DFT results

HSE06 ΔSCF on r2SCAN+rVV10 geometries run on bare TiO2 anatase (101) surface, surface Ti atom (bonded to 5 O, and to O of the adsorbate; 0.8 Å below the adsorbate-free surface's top heavy atom) beside intact adsorbed O3, adsorption density 0.86 nm⁻² (remark: its calibration, in a metal, may not carry over; less sure for a transition metal in a compound) finished: Ti 2p3/2 binding energy (referenced to the vacuum level of the adsorbate-free surface, calibrated to one measured line) = 463.63 eV
RPBE ΔSCF on r2SCAN+rVV10 geometries run on bare TiN(100), surface Ti atom (bonded to 5 N, and to C of the adsorbate; 0.1 Å above the adsorbate-free surface's top heavy atom; one of 2 alike) beside the adsorbed product of the step AlMe2* → AlMe* + Me* (earlier: AlMe3 monomer dissociates at its bond to Me), coverage 0.86 per nm² (remark: its lab check passed, but had no case like this; the program warned about the relaxation's electronic state; its calibration, in a metal, may not carry over; the product may have lower forms) finished: BE(Ti 2p3/2) relative to the Fermi edge with single-line experimental calibration = 455.05 eV